r2SCAN+rVV10 predicts that scandium and tungsten co-doped ZrO2, antipolar orthorhombic phase (Pbca), at 6.25% and 3.12% of cation sites, respectively (stress-free, one quasi-random Zr29Sc2WO64 cell) has an effective coordination number of Sc of 6.8, a mean bond length of Sc of 2.169 Å, an effective coordination number of Zr of 6.8, a mean bond length of Zr of 2.146 Å, an effective coordination number of W of 6.6 and a mean bond length of W of 1.983 Å.

r2SCAN+rVV10 gives Sc-substituted polar orthorhombic Hf0.75Zr0.25O2 with Sc on 12.5% of cation sites and 3.12% of the O sites vacant to compensate it (stress-free, one quasi-random Hf21Zr7Sc4O62 cell) an effective coordination number of Sc of 6.2, a mean bond length of Sc of 2.135 Å, an effective coordination number of Hf of 6.6, a mean bond length of Hf of 2.125 Å, an effective coordination number of Zr of 6.5 and a mean bond length of Zr of 2.138 Å.